Compound; Symmetry; Case; Theory; Formation energy [eV]
orthorhombic Cd4Hg2S3Se3; Pmm2; neutral Hg self-interstitial (Hg_{i}), 24-atom cell, from the pure elements; PBEsol; 1.7
triclinic KTiPSe5; P-1; neutral K self-interstitial (K_{i}), 32-atom cell, from the pure elements; PBEsol; -1.3